Relaxed structures from a DFT study of these cases:
- S in place of one Ti atom in the top plane of the Si/Ti-terminated C54-TiSi2(131) surface; axes a < b < c
- S in place of one Ti atom 2.8 Å below the Si/Ti-terminated C54-TiSi2(131) surface; axes a < b < c
- S in place of one Ti atom 4.6 Å below the Si/Ti-terminated C54-TiSi2(131) surface; axes a < b < c

They can include metastable forms, forms that only their symmetry keeps from distorting, and reference structures, such as a clean host or a free molecule. Many lattices were held, and may come from another functional. Learned potentials proposed many of the starting structures, and made any amorphous part.

A slab (1 S, 40 Si and 19 Ti atoms), relaxed in rev-vdW-DF2 with the first 18 atoms held:
60
Lattice="8.3057 0 0 -4.139 8.8658 0 0 0 23.3" pbc="T T F"
Si -1.577 3.965 5.5
Si 1.216 3.954 5.54
Ti 3.972 3.96 5.52
Ti -2.25 8.393 5.52
Si 0.507 8.398 5.5
Si 3.299 8.387 5.54
Si 0.493 1.588 6.075
Si 3.285 1.577 6.115
Ti 6.042 1.582 6.095
Ti -0.18 6.015 6.095
Si 2.576 6.021 6.075
Si 5.368 6.01 6.115
Ti -0.194 3.316 7.821
Si 2.562 3.321 7.801
Si 5.355 3.31 7.841
Si -0.868 7.743 7.841
Ti 1.889 7.749 7.821
Si 4.646 7.754 7.801
Si 4.608 0.959 8.318
Si -1.612 5.387 8.326
Ti 1.862 0.939 8.358
Si 7.419 0.934 8.38
Si 1.2 5.364 8.383
Ti 3.951 5.374 8.375
Si 1.192 2.654 10.126
Ti 3.966 2.67 10.12
Si 6.714 2.666 10.093
Ti -2.274 7.101 10.107
Si 0.484 7.104 10.08
Si 3.257 7.099 10.135
Si 0.454 0.3 10.653
Si 3.277 0.289 10.697
Ti 6.008 0.305 10.678
Ti -0.195 4.723 10.704
Si 2.559 4.723 10.676
Si 5.345 4.724 10.718
Ti -0.192 1.993 12.442
Si 2.562 2.036 12.387
Ti 1.825 6.457 12.4
Si 4.593 6.467 12.397
Si 5.375 1.981 12.524
Si -0.888 6.448 12.463
Ti -2.311 8.525 12.895
Si 0.41 8.535 12.906
Si -1.603 4.056 12.962
Ti 3.948 4.092 13.013
Si 1.234 4.048 13.076
Si 3.229 8.499 13.06
Si 0.422 5.906 14.588
Si 3.151 5.925 14.637
Si 1.242 1.364 14.737
Ti -2.257 5.845 14.674
Ti 3.941 1.389 14.75
Si 6.681 1.359 14.856
Ti -0.197 3.455 15.233
Si 5.426 3.48 15.203
Si 4.598 7.924 15.16
Si 2.492 3.534 15.254
Si -1.256 8.055 15.359
S 5.476 0.269 16.266

A slab (1 S, 40 Si and 19 Ti atoms), relaxed in rev-vdW-DF2 with the first 18 atoms held:
60
Lattice="8.3057 0 0 -4.139 8.8658 0 0 0 23.3" pbc="T T F"
Si -1.577 3.965 5.5
Si 1.216 3.954 5.54
Ti 3.972 3.96 5.52
Ti -2.25 8.393 5.52
Si 0.507 8.398 5.5
Si 3.299 8.387 5.54
Si 0.493 1.588 6.075
Si 3.285 1.577 6.115
Ti 6.042 1.582 6.095
Ti -0.18 6.015 6.095
Si 2.576 6.021 6.075
Si 5.368 6.01 6.115
Ti -0.194 3.316 7.821
Si 2.562 3.321 7.801
Si 5.355 3.31 7.841
Si -0.868 7.743 7.841
Ti 1.889 7.749 7.821
Si 4.646 7.754 7.801
Si 4.606 0.956 8.318
Si -1.612 5.39 8.327
Ti 1.865 0.94 8.35
Si 7.424 0.933 8.37
Si 1.203 5.359 8.392
Ti 3.947 5.371 8.38
Si 1.181 2.662 10.12
Ti 3.949 2.684 10.101
Si 6.704 2.672 10.07
Ti -2.269 7.096 10.117
Si 0.489 7.087 10.102
Si 3.254 7.08 10.148
Si 0.449 0.286 10.637
Si 3.279 0.292 10.682
Ti 6.011 0.289 10.674
Ti -0.212 4.721 10.697
Si 2.536 4.737 10.7
Si 5.337 4.728 10.699
Si 2.539 2.035 12.35
Ti -0.198 2.032 12.39
Si 5.353 2.022 12.412
Si -0.842 6.421 12.499
Ti 1.871 6.446 12.535
Si 4.624 6.436 12.466
Ti -2.273 8.516 12.872
Si 3.362 8.52 12.944
Si 0.388 8.553 12.865
Si -1.639 4.066 12.954
Ti 3.932 4.051 12.984
Si 1.208 4.036 13.101
Si 6.611 1.354 14.519
Si 1.218 1.375 14.64
Ti 3.933 1.413 14.641
Si 0.208 5.689 14.743
Ti -2.287 5.84 14.691
Si 3.564 5.509 15.072
S 1.909 6.938 15.16
Si -3.546 7.974 15.185
Ti -0.289 3.321 15.266
Si 5.322 3.477 15.291
Si -1.107 8.017 15.301
Si 2.471 3.399 15.361

A slab (1 S, 40 Si and 19 Ti atoms), relaxed in rev-vdW-DF2 with the first 18 atoms held:
60
Lattice="8.3057 0 0 -4.139 8.8658 0 0 0 23.3" pbc="T T F"
Si -1.577 3.965 5.5
Si 1.216 3.954 5.54
Ti 3.972 3.96 5.52
Ti -2.25 8.393 5.52
Si 0.507 8.398 5.5
Si 3.299 8.387 5.54
Si 0.493 1.588 6.075
Si 3.285 1.577 6.115
Ti 6.042 1.582 6.095
Ti -0.18 6.015 6.095
Si 2.576 6.021 6.075
Si 5.368 6.01 6.115
Ti -0.194 3.316 7.821
Si 2.562 3.321 7.801
Si 5.355 3.31 7.841
Si -0.868 7.743 7.841
Ti 1.889 7.749 7.821
Si 4.646 7.754 7.801
Si 4.609 0.956 8.33
Si -1.609 5.391 8.315
Ti 1.865 0.94 8.367
Si 7.424 0.931 8.383
Si 1.2 5.364 8.386
Ti 3.95 5.374 8.367
Si 1.18 2.66 10.131
Ti 3.947 2.672 10.11
Si 6.718 2.66 10.084
Ti -2.27 7.108 10.098
Si 0.491 7.112 10.074
Si 3.263 7.103 10.133
Si 0.466 0.299 10.672
Si 3.274 0.291 10.726
Ti 6.015 0.298 10.711
Ti -0.203 4.731 10.687
Si 2.545 4.731 10.676
Si 5.346 4.715 10.673
Si 4.663 6.48 12.289
Ti -0.226 2.01 12.429
Si 2.539 2.058 12.374
Si -0.911 6.463 12.394
Ti 1.846 6.465 12.412
Si 5.335 2.031 12.464
Si -1.643 4.076 12.938
Ti 3.927 4.131 13.023
Ti -2.292 8.544 12.992
Si 0.419 8.531 12.974
Si 1.185 4.066 13.055
Si 3.271 8.512 13.061
Si 3.436 6.225 14.451
Si 6.575 1.436 14.644
Ti -2.255 5.832 14.639
Si 0.416 5.959 14.619
Si 1.121 1.436 14.734
Ti 3.91 1.429 14.693
Ti -0.279 3.52 15.201
Si 2.554 3.51 15.176
Si 5.342 3.5 15.295
Si -0.873 7.955 15.349
Si -3.34 8.008 15.461
S 1.352 4.824 16.505

A slab (1 S, 40 Si and 19 Ti atoms), relaxed in rev-vdW-DF2 with the first 18 atoms held:
60
Lattice="8.3057 0 0 -4.139 8.8658 0 0 0 23.3" pbc="T T F"
Si -1.577 3.965 5.5
Si 1.216 3.954 5.54
Ti 3.972 3.96 5.52
Ti -2.25 8.393 5.52
Si 0.507 8.398 5.5
Si 3.299 8.387 5.54
Si 0.493 1.588 6.075
Si 3.285 1.577 6.115
Ti 6.042 1.582 6.095
Ti -0.18 6.015 6.095
Si 2.576 6.021 6.075
Si 5.368 6.01 6.115
Ti -0.194 3.316 7.821
Si 2.562 3.321 7.801
Si 5.355 3.31 7.841
Si -0.868 7.743 7.841
Ti 1.889 7.749 7.821
Si 4.646 7.754 7.801
Si 4.604 0.959 8.309
Si -1.609 5.39 8.336
Ti 1.861 0.943 8.353
Si 7.422 0.935 8.38
Si 1.2 5.366 8.386
Ti 3.947 5.374 8.369
Si 1.183 2.666 10.126
Ti 3.965 2.674 10.106
Si 6.708 2.68 10.086
Ti -2.274 7.097 10.128
Si 0.475 7.085 10.091
Si 3.286 7.089 10.151
Si 0.469 0.309 10.643
Ti 5.997 0.294 10.628
Si 3.25 0.298 10.653
Ti -0.214 4.724 10.727
Si 2.562 4.734 10.654
Si 5.343 4.73 10.733
Ti -0.218 2.032 12.411
Si 2.577 2.027 12.365
Si 5.393 2.028 12.41
Ti 1.841 6.443 12.411
Si -0.88 6.479 12.48
Si 4.629 6.457 12.479
Si 0.482 8.554 12.843
Si 3.235 8.507 12.904
Si 1.25 4.011 13.029
Ti 3.937 4.059 12.968
Ti -2.294 8.56 12.989
Si -1.641 4.127 13.069
Ti 3.975 1.356 14.625
Si 6.635 1.369 14.63
Si 1.196 1.453 14.645
Si 0.404 5.761 14.596
Si 3.095 5.749 14.677
Ti 1.797 7.835 15.124
Si 4.536 7.912 15.139
Si 5.441 3.552 15.176
Si -0.901 7.801 15.155
Ti -0.239 3.409 15.298
Si 2.656 3.414 15.366
S -2.377 7.148 16.649

A slab (1 S, 40 Si and 19 Ti atoms), relaxed in rev-vdW-DF2 with the first 18 atoms held:
60
Lattice="8.3057 0 0 -4.139 8.8658 0 0 0 23.3" pbc="T T F"
Si -1.577 3.965 5.5
Si 1.216 3.954 5.54
Ti 3.972 3.96 5.52
Ti -2.25 8.393 5.52
Si 0.507 8.398 5.5
Si 3.299 8.387 5.54
Si 0.493 1.588 6.075
Si 3.285 1.577 6.115
Ti 6.042 1.582 6.095
Ti -0.18 6.015 6.095
Si 2.576 6.021 6.075
Si 5.368 6.01 6.115
Ti -0.194 3.316 7.821
Si 2.562 3.321 7.801
Si 5.355 3.31 7.841
Si -0.868 7.743 7.841
Ti 1.889 7.749 7.821
Si 4.646 7.754 7.801
Si 4.606 0.958 8.316
Si -1.609 5.388 8.332
Ti 1.859 0.94 8.355
Si 7.419 0.934 8.38
Si 1.203 5.366 8.385
Ti 3.948 5.373 8.369
Si 1.185 2.657 10.126
Ti 3.967 2.676 10.113
Si 6.708 2.672 10.1
Ti -2.278 7.101 10.106
Si 0.48 7.093 10.087
Si 3.279 7.088 10.154
Si 0.451 0.305 10.652
Si 3.248 0.302 10.659
Ti 6.005 0.291 10.659
Ti -0.207 4.717 10.714
Si 2.555 4.732 10.663
Si 5.35 4.727 10.732
Ti -0.206 2.019 12.43
Si 2.572 2.04 12.383
Si 5.38 2.009 12.443
Si -0.895 6.477 12.4
Ti 1.847 6.464 12.411
Si 4.623 6.465 12.443
Si 0.441 8.53 12.914
Ti -2.298 8.563 12.914
Ti 3.938 4.079 12.97
Si 3.287 8.489 13.025
Si 1.26 4.034 13.052
Si -1.622 4.137 13.09
Si 0.303 5.821 14.525
Si 1.185 1.382 14.707
Ti 3.949 1.37 14.653
Si 6.612 1.382 14.666
Si 3.167 5.807 14.671
Si 5.353 3.51 15.135
Si -3.481 7.836 15.206
Ti 1.74 7.829 15.175
Si -1.043 7.871 15.221
Si 2.543 3.427 15.319
Ti -0.251 3.457 15.312
S -1.897 4.316 16.804

A slab (1 S, 40 Si and 19 Ti atoms), relaxed in rev-vdW-DF2 with the first 18 atoms held:
60
Lattice="8.3057 0 0 -4.139 8.8658 0 0 0 23.3" pbc="T T F"
Si -1.577 3.965 5.5
Si 1.216 3.954 5.54
Ti 3.972 3.96 5.52
Ti -2.25 8.393 5.52
Si 0.507 8.398 5.5
Si 3.299 8.387 5.54
Si 0.493 1.588 6.075
Si 3.285 1.577 6.115
Ti 6.042 1.582 6.095
Ti -0.18 6.015 6.095
Si 2.576 6.021 6.075
Si 5.368 6.01 6.115
Ti -0.194 3.316 7.821
Si 2.562 3.321 7.801
Si 5.355 3.31 7.841
Si -0.868 7.743 7.841
Ti 1.889 7.749 7.821
Si 4.646 7.754 7.801
Si 4.603 0.951 8.332
Si -1.611 5.389 8.322
Ti 1.866 0.938 8.371
Si 7.422 0.93 8.374
Si 1.198 5.37 8.376
Ti 3.943 5.377 8.353
Si 1.195 2.662 10.135
Ti 3.959 2.654 10.126
Si 6.712 2.654 10.081
Ti -2.267 7.103 10.1
Si 0.485 7.106 10.098
Si 3.273 7.109 10.121
Si 2.562 4.743 10.624
Si 0.472 0.308 10.662
Si 3.261 0.283 10.741
Ti 6.007 0.289 10.693
Ti -0.224 4.735 10.679
Si 5.371 4.7 10.705
Si 4.623 6.502 12.213
Ti -0.243 2.031 12.411
Si 2.546 2.02 12.409
Si -0.876 6.466 12.429
Ti 1.931 6.47 12.435
Si 5.367 1.998 12.477
Si 1.111 4.06 12.834
Si -1.678 4.139 12.961
Ti 3.884 4.074 12.96
Ti -2.315 8.518 13.044
Si 0.444 8.457 13.073
Si 3.316 8.523 13.059
Si 1.196 1.589 14.633
Si 4.058 6.131 14.557
Si 6.672 1.427 14.69
Ti 4.018 1.483 14.702
Si 1.755 5.269 14.731
Si 5.377 3.944 15.068
Ti -0.294 3.652 15.183
Ti 1.911 7.747 15.214
Si -1.088 8.092 15.449
Si -3.565 8.235 15.572
Si 2.525 3.265 15.753
S 0.041 6.241 16.143

A slab (1 S, 40 Si and 19 Ti atoms), relaxed in rev-vdW-DF2 with the first 18 atoms held:
60
Lattice="8.3057 0 0 -4.139 8.8658 0 0 0 23.3" pbc="T T F"
Si -1.577 3.965 5.5
Si 1.216 3.954 5.54
Ti 3.972 3.96 5.52
Ti -2.25 8.393 5.52
Si 0.507 8.398 5.5
Si 3.299 8.387 5.54
Si 0.493 1.588 6.075
Si 3.285 1.577 6.115
Ti 6.042 1.582 6.095
Ti -0.18 6.015 6.095
Si 2.576 6.021 6.075
Si 5.368 6.01 6.115
Ti -0.194 3.316 7.821
Si 2.562 3.321 7.801
Si 5.355 3.31 7.841
Si -0.868 7.743 7.841
Ti 1.889 7.749 7.821
Si 4.646 7.754 7.801
Si 4.603 0.957 8.314
Si -1.599 5.378 8.337
Ti 1.864 0.941 8.355
Si 7.419 0.933 8.375
Si 1.2 5.368 8.392
Ti 3.95 5.385 8.416
Si 0.44 7.142 10.025
Ti 3.976 2.621 10.149
Si 6.741 2.666 10.112
Ti -2.284 7.091 10.09
Si 3.301 7.159 10.129
Si 1.173 2.606 10.172
Si 2.543 4.637 10.458
Si 0.489 0.284 10.687
Si 3.249 0.258 10.701
Ti 6 0.314 10.663
Ti -0.163 4.72 10.725
Si 5.365 4.693 10.707
Si 2.539 1.992 12.373
S 1.832 5.473 12.389
Si -1.002 6.447 12.408
Si 4.731 6.424 12.407
Ti -0.23 1.932 12.473
Si 5.337 1.981 12.486
Si 0.529 8.406 12.897
Si 3.135 8.362 12.931
Si -1.572 4.03 12.998
Ti 3.912 4.064 13.037
Ti -2.296 8.512 13.032
Si 1.23 3.707 13.5
Ti 3.905 1.303 14.653
Si 6.551 1.306 14.654
Ti -2.284 5.713 14.71
Si 1.154 1.29 14.847
Si 4.416 7.785 15.029
Si -0.741 7.737 15.084
Ti 1.841 7.738 15.189
Si 5.208 3.426 15.288
Si 3.451 5.577 15.256
Ti -0.364 3.334 15.367
Si 0.349 5.682 15.445
Si 2.51 3.347 15.582

A slab (1 S, 40 Si and 19 Ti atoms), relaxed in rev-vdW-DF2 with the first 18 atoms held:
60
Lattice="8.3057 0 0 -4.139 8.8658 0 0 0 23.3" pbc="T T F"
Si -1.577 3.965 5.5
Si 1.216 3.954 5.54
Ti 3.972 3.96 5.52
Ti -2.25 8.393 5.52
Si 0.507 8.398 5.5
Si 3.299 8.387 5.54
Si 0.493 1.588 6.075
Si 3.285 1.577 6.115
Ti 6.042 1.582 6.095
Ti -0.18 6.015 6.095
Si 2.576 6.021 6.075
Si 5.368 6.01 6.115
Ti -0.194 3.316 7.821
Si 2.562 3.321 7.801
Si 5.355 3.31 7.841
Si -0.868 7.743 7.841
Ti 1.889 7.749 7.821
Si 4.646 7.754 7.801
Si 4.605 0.959 8.335
Si -1.608 5.388 8.316
Ti 1.857 0.939 8.362
Si 7.421 0.93 8.387
Si 1.226 5.353 8.386
Ti 3.962 5.366 8.364
Si 0.448 7.094 9.995
Si 1.222 2.688 10.137
Ti 3.944 2.692 10.12
Si 6.717 2.659 10.105
Ti -2.281 7.109 10.093
Si 3.293 7.092 10.051
Si 0.45 0.32 10.696
Si 3.267 0.297 10.681
Ti 6.009 0.277 10.729
Ti -0.214 4.719 10.681
Si 5.348 4.724 10.659
Si 2.515 4.815 10.801
Si 2.495 2.09 12.389
Si -0.926 6.399 12.444
Si 4.758 6.421 12.384
Ti -0.181 2.116 12.453
Si 5.371 2.071 12.455
S 1.957 7.377 12.749
Si 0.245 8.725 12.912
Si -1.628 4.111 13.006
Ti 3.945 4.1 12.983
Si 1.233 4.233 13.001
Ti -2.257 8.51 13.02
Si 3.604 8.694 13.365
Ti 3.921 1.484 14.701
Si 6.54 1.52 14.699
Ti -2.209 5.843 14.734
Si 1.256 1.456 14.75
Si 3.513 5.768 14.98
Si 0.419 5.856 15.102
Ti -0.269 3.493 15.211
Si 2.464 3.598 15.221
Ti 1.906 7.907 15.179
Si -0.782 7.937 15.268
Si 5.168 3.617 15.377
Si -3.679 7.881 15.438

A slab (1 S, 40 Si and 19 Ti atoms), relaxed in rev-vdW-DF2 with the first 18 atoms held:
60
Lattice="8.3057 0 0 -4.139 8.8658 0 0 0 23.3" pbc="T T F"
Si -1.577 3.965 5.5
Si 1.216 3.954 5.54
Ti 3.972 3.96 5.52
Ti -2.25 8.393 5.52
Si 0.507 8.398 5.5
Si 3.299 8.387 5.54
Si 0.493 1.588 6.075
Si 3.285 1.577 6.115
Ti 6.042 1.582 6.095
Ti -0.18 6.015 6.095
Si 2.576 6.021 6.075
Si 5.368 6.01 6.115
Ti -0.194 3.316 7.821
Si 2.562 3.321 7.801
Si 5.355 3.31 7.841
Si -0.868 7.743 7.841
Ti 1.889 7.749 7.821
Si 4.646 7.754 7.801
Ti 1.86 0.935 8.348
Si 4.603 0.956 8.313
Si -1.602 5.388 8.314
Si 7.422 0.929 8.375
Si 1.209 5.363 8.393
Ti 3.953 5.379 8.402
Si 1.218 2.655 10.129
Ti 3.959 2.659 10.121
Si 6.727 2.656 10.101
Ti -2.316 7.111 10.06
Si 0.495 7.077 10.107
Si 3.252 7.112 10.156
Ti 5.991 0.311 10.637
Si 0.455 0.308 10.671
Si 3.257 0.259 10.653
Ti -0.207 4.696 10.658
Si 5.347 4.721 10.682
Si 2.51 4.778 10.756
Si -0.96 6.446 12.303
Si 2.595 1.931 12.381
Si 4.602 6.42 12.412
Ti -0.191 1.994 12.477
Si 5.383 1.96 12.468
Si 1.342 3.995 12.892
Ti 3.958 4.02 12.93
Si -1.657 4.058 12.89
Si 0.526 8.461 12.892
Si 3.138 8.394 12.95
Ti -2.287 8.457 12.98
S 0.414 5.851 14.353
Ti 3.981 1.383 14.666
Si 6.632 1.383 14.699
Ti -2.124 5.844 14.659
Si 1.283 1.384 14.789
Si 3.521 5.75 14.816
Ti 1.772 7.72 15.149
Si 2.53 3.528 15.214
Ti -0.203 3.573 15.162
Si 4.528 7.936 15.189
Si 5.235 3.57 15.28
Si -1.257 8.157 15.558
Si -0.042 6.127 16.512

A slab (1 S, 40 Si and 19 Ti atoms), relaxed in rev-vdW-DF2 with the first 18 atoms held:
60
Lattice="8.3057 0 0 -4.139 8.8658 0 0 0 23.3" pbc="T T F"
Si -1.577 3.965 5.5
Si 1.216 3.954 5.54
Ti 3.972 3.96 5.52
Ti -2.25 8.393 5.52
Si 0.507 8.398 5.5
Si 3.299 8.387 5.54
Si 0.493 1.588 6.075
Si 3.285 1.577 6.115
Ti 6.042 1.582 6.095
Ti -0.18 6.015 6.095
Si 2.576 6.021 6.075
Si 5.368 6.01 6.115
Ti -0.194 3.316 7.821
Si 2.562 3.321 7.801
Si 5.355 3.31 7.841
Si -0.868 7.743 7.841
Ti 1.889 7.749 7.821
Si 4.646 7.754 7.801
Si 7.5 0.906 8.241
Si 4.533 0.96 8.213
Si -1.603 5.411 8.319
Ti 1.867 0.942 8.375
Si 1.198 5.377 8.431
Ti 3.947 5.387 8.395
Si 6.724 2.957 9.901
Ti 3.974 2.679 10.124
Ti -2.269 7.106 10.106
Si 1.182 2.691 10.159
Si 0.6 7.22 10.182
Si 3.172 7.217 10.166
Si 0.571 0.297 10.733
Si 3.171 0.303 10.695
Ti -0.177 4.8 10.728
Si 2.554 4.779 10.67
Si 5.3 4.779 10.738
S 6.014 1.197 10.963
Si 2.558 2.057 12.422
Si 4.629 6.515 12.401
Ti -0.233 2.027 12.484
Ti 1.899 6.434 12.524
Si -0.925 6.453 12.467
Si 5.342 2.15 12.809
Si -1.608 4.136 12.974
Ti 3.9 4.16 12.991
Si 1.194 4.065 13.089
Si 0.379 8.402 13.094
Ti -2.284 8.545 13.051
Si 3.394 8.451 13.288
Ti 3.928 1.371 14.674
Ti -2.268 5.816 14.723
Si 0.362 5.861 14.724
Si 1.22 1.408 14.824
Si 6.59 1.419 14.808
Si 3.347 5.829 14.82
Ti -0.277 3.45 15.275
Si 2.509 3.496 15.279
Si 5.199 3.518 15.349
Si -0.938 7.935 15.345
Ti 1.823 7.851 15.296
Si -3.682 7.92 15.39

A slab (1 S, 40 Si and 19 Ti atoms), relaxed in rev-vdW-DF2 with the first 18 atoms held:
60
Lattice="8.3057 0 0 -4.139 8.8658 0 0 0 23.3" pbc="T T F"
Si -1.577 3.965 5.5
Si 1.216 3.954 5.54
Ti 3.972 3.96 5.52
Ti -2.25 8.393 5.52
Si 0.507 8.398 5.5
Si 3.299 8.387 5.54
Si 0.493 1.588 6.075
Si 3.285 1.577 6.115
Ti 6.042 1.582 6.095
Ti -0.18 6.015 6.095
Si 2.576 6.021 6.075
Si 5.368 6.01 6.115
Ti -0.194 3.316 7.821
Si 2.562 3.321 7.801
Si 5.355 3.31 7.841
Si -0.868 7.743 7.841
Ti 1.889 7.749 7.821
Si 4.646 7.754 7.801
Si 4.557 1.006 8.224
Si 7.459 0.961 8.283
Ti 3.961 5.345 8.347
Si -1.633 5.369 8.319
Ti 1.866 0.947 8.367
Si 1.233 5.341 8.355
Si 0.251 6.959 9.931
Si 1.177 2.682 10.094
Ti 3.948 2.695 10.093
Ti -2.256 7.145 10.12
Si 6.684 2.513 10.159
Si 3.548 6.874 10.236
S 1.897 8.26 10.518
Si 0.582 0.389 10.716
Si 3.168 0.382 10.741
Ti -0.229 4.67 10.695
Si 2.522 4.697 10.691
Si 5.404 4.692 10.706
Si 5.362 1.977 12.331
Si 2.54 2.075 12.437
Ti 1.926 6.483 12.444
Si 4.677 6.485 12.434
Ti -0.183 2.067 12.497
Si -0.838 6.426 12.458
Si -1.663 4.085 12.96
Ti 3.945 4.105 12.963
Si 1.208 4.105 13.058
Si 0.412 8.459 13.12
Ti -2.257 8.558 13.052
Si 3.437 8.5 13.307
Ti 3.938 1.457 14.626
Si 6.544 1.484 14.589
Ti -2.222 5.865 14.683
Si 0.425 5.886 14.732
Si 1.232 1.432 14.807
Si 3.379 5.838 14.785
Ti -0.276 3.469 15.221
Si 2.538 3.548 15.269
Si 5.224 3.58 15.289
Ti 1.874 7.898 15.275
Si -0.863 7.985 15.32
Si -3.696 7.925 15.404
